Relaxed structures from a DFT study of Mg on Al's site in InAlP2 (P-4m2)

They can include metastable forms and reference structures, such as a clean host or a free molecule. Learned potentials proposed many of the starting structures, and made any amorphous part.

A periodic cell (Al11In12MgP24, charge -1), relaxed in r2SCAN:
48
Lattice="-4.0164 -8.0328 -5.6938 4.0164 -8.0328 5.6938 -8.0328 4.0164 5.6938" pbc="T T T"
Al -6.064 -6.031 -2.886
Al -1.995 -10.059 -2.818
Mg -2.008 -6.031 -2.847
P -2.023 -12.072 -1.568
P -6.013 -4.035 -1.572
P -2.005 -8.132 -1.496
P -6.019 -8.023 -1.545
P -2.006 -3.922 -1.504
In -0.028 -12.064 -0.005
In -4.016 -12.049 0.003
In -4.003 -8.051 0.011
In -0.007 -8.066 0.005
In -8.028 -8.024 0
In -7.998 -4.006 -0.003
In -4.008 -3.984 -0.001
In -0.012 -3.979 0.005
P -0.104 -14.06 1.504
P -4.014 -6.016 1.541
P 0.003 -6.021 1.521
P -7.923 -2.007 1.506
P -4.039 -10.053 1.574
P 0.003 -10.062 1.56
P -8.025 -6.021 1.557
P -3.978 -1.99 1.568
P 0.031 -1.988 1.566
Al -2.01 -10.051 2.843
Al -6.015 -6.024 2.849
Al -1.996 -6.015 2.822
Al 1.995 -6.025 2.829
Al -5.989 -1.998 2.829
Al -1.974 -1.995 2.85
Al -6.039 -10.049 2.872
Al 1.991 -10.025 2.873
P -2.001 -8.021 4.112
P 1.991 -8.012 4.123
P -6.022 -4.009 4.141
P -2.003 -4.013 4.136
P -6.03 -12.054 4.168
P -6.025 -8.031 4.155
P -6.027 0.002 4.152
In -3.989 -8.043 5.689
In -0.006 -8.03 5.688
In 3.985 -8.022 5.691
In -4.015 -4.021 5.689
P -4.041 -6.025 7.244
P -0.059 -6.025 7.246
P -4.016 -2.009 7.242
Al -2.047 -6.021 8.553

A periodic cell (Al11In12MgP24, charge +1), relaxed in r2SCAN:
48
Lattice="-4.0164 -8.0328 -5.6938 4.0164 -8.0328 5.6938 -8.0328 4.0164 5.6938" pbc="T T T"
Al -6.087 -6.032 -2.899
P -2.026 -12.056 -1.567
P -6.032 -8.021 -1.562
P -6.026 -4.031 -1.592
P -2.01 -8.152 -1.462
P -2.019 -3.868 -1.472
In -8.035 -8.017 -0.01
In -4.037 -8.043 -0.005
In -8.01 -3.981 -0.02
In -4.047 -3.994 -0.014
P -0.088 -14.045 1.543
P -8.007 -6.004 1.544
P -4.018 -6.017 1.539
P 0.012 -6.001 1.524
P -7.919 -1.998 1.532
P -3.977 -1.983 1.549
P -4.04 -10.057 1.561
P 0.003 -10.063 1.554
P 0.026 -1.951 1.568
Al -2.018 -10.041 2.828
Al -10.009 -6.026 2.827
Al -1.998 -6.011 2.81
Al -5.976 -1.982 2.836
Al -1.986 -1.995 2.836
Al -6.04 -10.042 2.864
Al -6.015 -6.014 2.851
Mg -10.018 -1.984 2.864
P -6.018 -8.025 4.149
P -2.01 -8.019 4.095
P 1.982 -7.99 4.123
P -6.01 -3.998 4.136
P -2.004 -4.009 4.113
P -6.025 0.018 4.148
P -6.031 -12.034 4.165
In -8.05 -8.046 5.647
In -3.994 -8.036 5.675
In -0.027 -8.032 5.661
In 3.98 -7.997 5.653
In -8.013 -4.018 5.672
In -4.003 -4.013 5.671
In -0.018 -4.014 5.67
In -8.031 0.059 5.68
P -4.02 -6.014 7.241
P -0.066 -6.022 7.222
P -4.004 -1.998 7.232
Al -6.02 -5.988 8.521
Al -6.019 -1.992 8.492
Al -2.038 -6.008 8.56

A periodic cell (Al11In12MgP24, atomic moments summing to 0.5 μB), relaxed in r2SCAN:
48
Lattice="-4.0164 -8.0328 -5.6938 4.0164 -8.0328 5.6938 -8.0328 4.0164 5.6938" pbc="T T T"
Al -6.076 -6.033 -2.885
P -2.031 -12.071 -1.562
P -6.024 -8.026 -1.553
P -6.015 -4.037 -1.576
P -2.014 -8.155 -1.469
P -2.015 -3.905 -1.482
In -0.026 -12.069 -0.029
In -4.029 -8.051 0.015
In -8.031 -8.024 -0.003
In -8.002 -3.999 -0.007
In -4.027 -3.992 0.005
In -0.003 -3.981 -0.004
P -0.095 -14.061 1.529
P -4.015 -6.02 1.547
P 0.007 -6.022 1.53
P -7.921 -2.006 1.52
P -4.039 -10.056 1.577
P 0.001 -10.072 1.564
P -8.016 -6.018 1.551
P -3.978 -1.991 1.567
P 0.027 -1.979 1.57
Al -2.017 -10.049 2.845
Al -10.016 -6.046 2.85
Al -1.999 -6.017 2.825
Al -5.985 -1.992 2.834
Al -1.981 -2.002 2.85
Al -6.043 -10.048 2.871
Al 2.006 -10.021 2.854
Al -6.017 -6.023 2.852
Mg -10.027 -2.011 2.856
P -1.999 -8.024 4.111
P 1.985 -8.01 4.13
P -6.014 -4.008 4.139
P -2.001 -4.015 4.132
P -6.028 -12.047 4.168
P -6.022 -8.032 4.157
P -6.025 0.008 4.152
In -3.989 -8.042 5.686
In -0.015 -8.033 5.69
In 3.986 -8.02 5.671
In -8.022 -4.043 5.683
In -4.011 -4.021 5.686
In -0.009 -4.016 5.697
P -4.031 -6.024 7.244
P -0.061 -6.025 7.242
P -4.012 -2.007 7.24
Al -6.026 -2.011 8.511
Al -2.044 -6.016 8.557

A periodic cell (Al23In24MgP48, charge -1), relaxed in r2SCAN:
96
Lattice="0 8.0328 11.3876 8.0328 -12.0491 0 8.0328 12.0491 0" pbc="T T T"
In 8.006 -8.041 0.001
In 4.017 -4.015 -0.001
In 8.03 -4.019 0.004
In 12.053 -4.021 0.005
In 4.037 0.004 0.008
In 8.03 0.004 0
In 12.053 0.004 0.001
In 16.044 0.004 0.009
In 4.041 4.009 0.002
In 8.03 8.034 0.002
P 7.927 -10.042 1.501
P 4.119 2.007 1.5
P 8.061 2.009 1.545
P 12.017 2.01 1.546
P 8.031 6.016 1.544
P 12.048 6.017 1.543
P 8.033 -6.02 1.552
P 4.011 -2.019 1.555
P 8.031 -2.004 1.551
P 12.046 -2.006 1.55
P 4.011 6.029 1.553
P 8.036 10.03 1.557
Al 6.023 -6.032 2.846
Al 6.048 2.007 2.819
Al 10.037 2.003 2.847
Al 14.028 2.006 2.818
Al 6.02 6.019 2.845
Al 10.039 5.993 2.841
Al 6.025 10.043 2.849
Al 10.037 -5.982 2.874
Al 6.019 -2.006 2.85
Al 10.038 -1.982 2.85
Mg 2.006 2.007 2.85
Al 10.039 9.997 2.879
P 6.025 -4.02 4.143
P 6.025 0.002 4.142
P 14.058 0.002 4.141
P 6.024 4.012 4.139
P 10.04 3.999 4.144
P 14.056 4.011 4.14
P 6.024 8.029 4.143
P 10.041 7.977 4.144
P 10.041 -3.968 4.151
P 10.041 0.011 4.156
P 2.009 4.133 4.183
P 10.041 11.934 4.188
In 8.047 -7.999 5.687
In 8.032 -4.017 5.702
In 4.004 -0.024 5.694
In 8.023 -0.004 5.698
In 12.06 -0.004 5.697
In 4.002 4.048 5.689
In 8.027 4.011 5.687
In 12.052 4.013 5.687
In 4.017 8.034 5.702
In 8.034 8.027 5.696
In 12.047 8.027 5.696
In 8.045 12.025 5.695
P 4.009 2.014 7.219
P 8.032 2.008 7.246
P 12.047 2.009 7.245
P 8.035 6.012 7.243
P 12.042 6.014 7.244
P 8.036 14.067 7.219
P 8.023 -6.014 7.267
P 8.035 -2.009 7.253
P 4.023 6.036 7.266
P 4.01 10.041 7.254
P 8.022 10.023 7.258
P 12.056 10.024 7.258
Al 6.024 -2.017 8.547
Al 6.006 2.011 8.521
Al 10.039 2 8.547
Al 6.031 6.024 8.543
Al 10.037 6.018 8.543
Al 14.044 6.025 8.543
Al 6.02 10.032 8.547
Al 10.038 10.035 8.54
Al 6.037 14.061 8.521
Al 10.038 14.059 8.523
Al 10.038 -2.009 8.561
Al 2.006 6.034 8.556
P 6.016 0.01 9.81
P 2.006 4.011 9.835
P 6.027 4.012 9.83
P 10.042 4.012 9.839
P 14.057 4.013 9.829
P 6.034 8.02 9.83
P 10.042 8.027 9.838
P 14.048 8.02 9.83
P 6.031 12.059 9.81
P 10.04 12.052 9.827
P 10.04 0.002 9.852
P 2.007 8.033 9.857
In 8.027 12.044 11.376
In 12.053 12.044 11.376

A periodic cell (Al23In24MgP48, atomic moments summing to 0.6 μB), relaxed in r2SCAN:
96
Lattice="0 8.0328 11.3876 8.0328 -12.0491 0 8.0328 12.0491 0" pbc="T T T"
In 4.039 0.007 0
In 16.044 0.007 0
P 7.932 -10.042 1.504
P 8.038 -6.025 1.548
P 8.034 -2.004 1.549
P 12.048 -2.007 1.548
P 4.119 2.009 1.505
P 8.063 2.01 1.544
P 12.02 2.01 1.545
P 4.014 6.026 1.549
P 8.034 6.016 1.541
P 12.051 6.016 1.54
P 4.015 -2.017 1.551
P 8.04 10.033 1.553
Al 6.026 -6.032 2.839
Al 6.022 -2.006 2.845
Al 10.04 -1.985 2.844
Mg 2.008 2.01 2.846
Al 6.052 2.009 2.817
Al 10.04 2.004 2.843
Al 14.03 2.007 2.815
Al 6.024 6.021 2.839
Al 10.041 5.997 2.834
Al 6.028 10.043 2.841
Al 10.041 -5.986 2.862
Al 10.043 10.003 2.866
P 6.027 -4.021 4.138
P 10.045 -3.975 4.148
P 6.029 0.002 4.139
P 14.061 0.001 4.137
P 6.029 4.015 4.137
P 10.043 4.003 4.141
P 14.059 4.012 4.136
P 6.028 8.031 4.138
P 10.043 7.984 4.141
P 10.044 0.008 4.152
P 2.012 4.134 4.189
P 10.042 11.934 4.191
In 8.046 -8.001 5.681
In 8.034 -4.018 5.691
In 4.008 -0.023 5.686
In 8.027 -0.004 5.69
In 12.062 -0.005 5.688
In 4.008 4.048 5.684
In 8.031 4.013 5.681
In 12.054 4.011 5.68
In 4.021 8.032 5.691
In 8.037 8.028 5.687
In 12.05 8.029 5.686
In 8.044 12.028 5.688
P 8.038 -2.011 7.249
P 4.013 2.013 7.221
P 8.034 2.007 7.244
P 12.049 2.007 7.242
P 8.039 6.013 7.241
P 12.046 6.014 7.239
P 8.039 14.067 7.222
P 8.026 -6.012 7.265
P 4.027 6.039 7.266
P 4.013 10.04 7.25
P 8.027 10.023 7.256
P 12.058 10.023 7.255
Al 6.027 -2.016 8.539
Al 6.011 2.014 8.518
Al 10.041 2.001 8.541
Al 6.035 6.026 8.54
Al 10.042 6.019 8.536
Al 14.046 6.024 8.537
Al 6.023 10.033 8.541
Al 10.041 10.036 8.536
Al 6.037 14.061 8.517
Al 10.042 14.062 8.523
Al 10.041 -2.01 8.552
Al 2.009 6.035 8.551
P 6.019 0.009 9.807
P 10.042 0 9.848
P 2.01 4.015 9.835
P 6.03 4.014 9.828
P 10.043 4.012 9.838
P 14.059 4.012 9.826
P 6.037 8.024 9.828
P 10.045 8.025 9.835
P 14.05 8.021 9.825
P 6.033 12.059 9.808
P 10.044 12.052 9.823
P 2.008 8.036 9.857
In 8.009 -0.012 11.378
In 4.021 4.017 11.379
In 8.032 4.014 11.385
In 12.055 4.013 11.383
In 8.033 8.038 11.381
In 12.055 8.037 11.381
In 4.042 12.04 11.379
In 8.03 12.043 11.367
In 12.055 12.044 11.368
In 8.031 16.067 11.38

A periodic cell (Al11In12MgP24, charge +1), relaxed in HSE06:
48
Lattice="-4.0164 -8.0328 -5.6938 4.0164 -8.0328 5.6938 -8.0328 4.0164 5.6938" pbc="T T T"
Al -6.084 -6.027 -2.889
P -2.026 -12.057 -1.564
P -6.033 -8.024 -1.563
P -6.028 -4.027 -1.584
P -2.016 -8.158 -1.452
P -2.02 -3.87 -1.462
In -8.033 -8.017 -0.01
In -4.045 -8.039 -0.001
In -8.012 -3.984 -0.014
In -4.047 -3.989 -0.007
P -0.096 -14.048 1.533
P -8.012 -6.009 1.539
P -4.017 -6.013 1.535
P 0.007 -6.005 1.529
P -7.917 -1.998 1.519
P -3.986 -1.979 1.548
P -4.036 -10.056 1.553
P 0 -10.06 1.556
P 0.018 -1.957 1.567
Al -2.023 -10.04 2.835
Al -10.01 -6.026 2.825
Al -6.017 -6.016 2.845
Al -2.004 -6.011 2.82
Al -5.983 -1.981 2.836
Al -1.996 -1.999 2.84
Al -6.038 -10.037 2.856
Mg -10.017 -1.986 2.851
P -6.014 -8.025 4.147
P -2.006 -8.02 4.101
P 1.983 -7.995 4.13
P -6.003 -4.003 4.131
P -2.008 -4.009 4.121
P -6.018 0.022 4.143
P -6.025 -12.03 4.155
In -8.044 -8.041 5.639
In -3.992 -8.033 5.678
In -0.025 -8.027 5.669
In -8.005 -4.015 5.662
In -4.008 -4.008 5.679
In -0.016 -4.015 5.673
In -8.023 0.048 5.673
P -4.021 -6.011 7.237
P -0.056 -6.018 7.222
P -4.007 -1.993 7.231
Al -6.015 -5.992 8.524
Al -6.018 -1.998 8.494
Al -2.034 -6.005 8.552
In -4.04 -3.988 11.339

A periodic cell (Al11In12MgP24, net moment 1 μB), relaxed in HSE06:
48
Lattice="-4.0164 -8.0328 -5.6938 4.0164 -8.0328 5.6938 -8.0328 4.0164 5.6938" pbc="T T T"
Al -6.076 -6.031 -2.87
P -2.029 -12.067 -1.558
P -6.022 -4.032 -1.565
P -2.013 -8.157 -1.466
P -6.025 -8.029 -1.545
P -2.017 -3.904 -1.475
In -8.03 -8.025 0.002
In -4.027 -8.048 0.018
In -8.008 -4.001 0
In -4.029 -3.991 0.01
P -0.102 -14.06 1.527
P -8.019 -6.021 1.548
P -4.014 -6.019 1.541
P 0.005 -6.02 1.535
P -7.917 -2.008 1.507
P -4.036 -10.057 1.563
P -0.003 -10.07 1.566
P -3.986 -1.99 1.56
P 0.016 -1.979 1.569
Al -10.018 -6.043 2.847
Al -6.016 -6.025 2.848
Al -2.005 -6.021 2.833
Mg -10.02 -2.007 2.848
Al -5.989 -1.995 2.834
Al -6.037 -10.048 2.864
Al -2.025 -10.048 2.852
Al 2.012 -10.024 2.854
Al -1.994 -2.002 2.855
P -2.004 -8.025 4.12
P 1.983 -8.011 4.132
P -6.009 -4.013 4.14
P -2.006 -4.017 4.135
P -6.019 0.008 4.15
P -6.026 -12.047 4.162
P -6.014 -8.034 4.151
In -8.046 -8.051 5.657
In -3.992 -8.044 5.694
In -0.016 -8.032 5.692
In 3.991 -8.02 5.663
In -8.019 -4.035 5.676
In -4.01 -4.017 5.693
In -0.012 -4.021 5.696
In -8.031 0.031 5.681
P -4.027 -6.021 7.239
P -0.051 -6.025 7.239
P -4.012 -2.005 7.238
Al -6.022 -2.009 8.516
Al -2.037 -6.018 8.552

A periodic cell (Al11In12MgP24, charge -1), relaxed in HSE06:
48
Lattice="-4.0164 -8.0328 -5.6938 4.0164 -8.0328 5.6938 -8.0328 4.0164 5.6938" pbc="T T T"
Al -6.064 -6.031 -2.886
Al -1.995 -10.059 -2.818
Mg -2.008 -6.031 -2.847
P -2.023 -12.072 -1.568
P -6.013 -4.035 -1.572
P -2.005 -8.132 -1.496
P -6.019 -8.023 -1.545
P -2.006 -3.922 -1.504
In -0.028 -12.064 -0.005
In -4.016 -12.049 0.003
In -4.003 -8.051 0.011
In -0.007 -8.066 0.005
In -8.028 -8.024 0
In -7.998 -4.006 -0.003
In -4.008 -3.984 -0.001
In -0.012 -3.979 0.005
P -0.104 -14.06 1.504
P -4.014 -6.016 1.541
P 0.003 -6.021 1.521
P -7.923 -2.007 1.506
P -4.039 -10.053 1.574
P 0.003 -10.062 1.56
P -8.025 -6.021 1.557
P -3.978 -1.99 1.568
P 0.031 -1.988 1.566
Al -2.01 -10.051 2.843
Al -6.015 -6.024 2.849
Al -1.996 -6.015 2.822
Al 1.995 -6.025 2.829
Al -5.989 -1.998 2.829
Al -1.974 -1.995 2.85
Al -6.039 -10.049 2.872
Al 1.991 -10.025 2.873
P -2.001 -8.021 4.112
P 1.991 -8.012 4.123
P -6.022 -4.009 4.141
P -2.003 -4.013 4.136
P -6.03 -12.054 4.168
P -6.025 -8.031 4.155
P -6.027 0.002 4.152
In -3.989 -8.043 5.689
In -0.006 -8.03 5.688
In 3.985 -8.022 5.691
In -4.015 -4.021 5.689
P -4.041 -6.025 7.244
P -0.059 -6.025 7.246
P -4.016 -2.009 7.242
Al -2.047 -6.021 8.553

A periodic cell (Al11In12MgP24, charge +1), relaxed in DD-RSH-CAM:
48
Lattice="-4.0164 -8.0328 -5.6938 4.0164 -8.0328 5.6938 -8.0328 4.0164 5.6938" pbc="T T T"
Al -6.085 -6.028 -2.89
P -2.025 -12.058 -1.572
P -6.033 -8.023 -1.57
P -6.028 -4.028 -1.591
P -2.015 -8.157 -1.461
P -2.02 -3.87 -1.47
In -8.032 -8.017 -0.011
In -4.045 -8.039 -0.003
In -8.011 -3.983 -0.016
In -4.047 -3.99 -0.008
P -0.094 -14.047 1.543
P -8.012 -6.008 1.546
P -4.017 -6.014 1.542
P 0.007 -6.005 1.533
P -7.918 -1.999 1.53
P -4.037 -10.056 1.559
P 0 -10.061 1.562
P -3.984 -1.979 1.554
P 0.019 -1.956 1.573
Al -2.022 -10.04 2.835
Al -10.01 -6.027 2.826
Al -6.017 -6.016 2.846
Al -2.003 -6.011 2.82
Al -5.981 -1.981 2.837
Al -1.994 -1.999 2.84
Al -6.038 -10.037 2.858
Mg -10.018 -1.986 2.855
P -6.015 -8.025 4.141
P -2.006 -8.02 4.094
P 1.984 -7.994 4.123
P -6.004 -4.003 4.125
P -2.007 -4.009 4.115
P -6.019 0.022 4.138
P -6.026 -12.03 4.15
In -8.045 -8.042 5.64
In -3.992 -8.034 5.677
In -0.025 -8.028 5.667
In -8.005 -4.015 5.662
In -4.008 -4.008 5.678
In -0.014 -4.015 5.671
In -8.024 0.049 5.673
P -4.021 -6.012 7.243
P -0.058 -6.019 7.228
P -4.007 -1.993 7.237
Al -6.017 -5.991 8.526
Al -6.019 -1.998 8.495
Al -2.034 -6.005 8.554
In -4.041 -3.987 11.34

A periodic cell (Al11In12MgP24, net moment 1 μB), relaxed in DD-RSH-CAM:
48
Lattice="-4.0164 -8.0328 -5.6938 4.0164 -8.0328 5.6938 -8.0328 4.0164 5.6938" pbc="T T T"
Al -6.077 -6.032 -2.871
P -2.028 -12.068 -1.565
P -6.025 -8.029 -1.551
P -6.022 -4.033 -1.572
P -2.013 -8.156 -1.474
P -2.017 -3.905 -1.484
In -8.03 -8.025 0.001
In -4.026 -8.047 0.017
In -8.007 -4.001 0
In -4.028 -3.992 0.009
P -0.101 -14.06 1.536
P -4.014 -6.019 1.547
P 0.004 -6.02 1.539
P -7.919 -2.009 1.517
P -4.037 -10.057 1.569
P -0.003 -10.071 1.572
P -8.018 -6.021 1.553
P -3.985 -1.99 1.566
P 0.017 -1.979 1.575
Al -10.018 -6.044 2.847
Al -6.016 -6.025 2.849
Al -2.004 -6.021 2.833
Al -5.988 -1.994 2.835
Al -6.037 -10.048 2.865
Al -2.024 -10.048 2.852
Al 2.012 -10.023 2.855
Mg -10.021 -2.008 2.851
Al -1.993 -2.002 2.855
P -6.014 -8.034 4.146
P -2.004 -8.025 4.113
P 1.984 -8.01 4.126
P -6.009 -4.013 4.134
P -2.006 -4.017 4.129
P -6.02 0.008 4.144
P -6.026 -12.046 4.157
In -8.047 -8.052 5.657
In -3.991 -8.045 5.694
In -0.016 -8.032 5.691
In 3.99 -8.02 5.664
In -8.019 -4.036 5.676
In -4.01 -4.017 5.692
In -0.011 -4.021 5.696
In -8.032 0.031 5.681
P -4.028 -6.021 7.245
P -0.053 -6.025 7.244
P -4.012 -2.005 7.244
Al -6.023 -2.01 8.516
Al -2.038 -6.017 8.553

A periodic cell (Al11In12MgP24, charge -1), relaxed in DD-RSH-CAM:
48
Lattice="-4.0164 -8.0328 -5.6938 4.0164 -8.0328 5.6938 -8.0328 4.0164 5.6938" pbc="T T T"
Al -6.064 -6.032 -2.886
Al -1.996 -10.06 -2.817
Mg -2.009 -6.032 -2.846
P -2.023 -12.072 -1.573
P -6.019 -8.023 -1.551
P -6.013 -4.036 -1.577
P -2.005 -8.133 -1.501
P -2.006 -3.923 -1.51
In -0.026 -12.063 -0.004
In -4.015 -12.049 0.004
In -4.002 -8.051 0.012
In -0.006 -8.065 0.006
In -8.027 -8.024 0.001
In -7.996 -4.006 -0.002
In -4.006 -3.984 0
In -0.011 -3.978 0.006
P -0.105 -14.059 1.508
P -4.015 -6.016 1.545
P 0.002 -6.02 1.525
P -7.924 -2.006 1.51
P -4.04 -10.052 1.578
P 0.002 -10.061 1.563
P -8.026 -6.02 1.56
P -3.979 -1.989 1.572
P 0.03 -1.987 1.569
Al -2.01 -10.051 2.844
Al -1.996 -6.016 2.822
Al 1.995 -6.026 2.83
Al -5.989 -1.998 2.83
Al -6.039 -10.05 2.873
Al 1.991 -10.026 2.873
Al -6.015 -6.025 2.85
Al -1.974 -1.996 2.85
P -6.025 -8.032 4.15
P -2.001 -8.022 4.106
P 1.991 -8.013 4.117
P -6.022 -4.01 4.135
P -2.003 -4.013 4.13
P -6.027 0.002 4.147
P -6.03 -12.054 4.163
In -3.988 -8.043 5.69
In -0.005 -8.03 5.689
In 3.986 -8.022 5.692
In -4.014 -4.021 5.69
P -4.042 -6.024 7.247
P -0.059 -6.024 7.25
P -4.017 -2.008 7.246
Al -2.047 -6.022 8.554
